Calculated properties

a-InGaZnO (In:Ga:Zn = 4:1:1), In atom (bonded to 5 O; 3.68 Å from the defect) at an O vacancy (charge 0; the missing O was bonded to 3 In and 1 Zn; nearest metals Zn at 1.9 Å, In at 2.0 Å, In at 2.1 Å, In at 2.3 Å and In at 3.7 Å) by LAK on r2SCAN geometries (remark: such values missed their lab check, which had only other elements; a learned potential made the glass; it may ionize in a larger cell) -> nuclear quadrupole interaction constant C_Q(¹¹⁵In) -206 MHz
amorphous InGaZnO4 of low density (5.53 g/cm³), In atom (with a share of the trapped electrons; neighbours O at 2.12, 2.21, 2.24 and 2.42 Å; nearest metal In at 2.77 Å; 4.03 Å from the defect) at interstitial H (charge -1; as a hydroxyl; nearest metals Zn at 2.4 Å, Zn at 2.4 Å, Ga at 2.5 Å, In at 2.9 Å and Ga at 2.9 Å) by r²SCAN (remark: such values missed their lab check, which had only other elements; a learned potential made the glass; metals trap two of the electrons, and in HSE06 such forms are almost never as stable as charge +1; includes a lasting rearrangement of the glass) -> nuclear quadrupole interaction constant C_Q(¹¹⁵In) -340 MHz, EFG asymmetry parameter η 0.15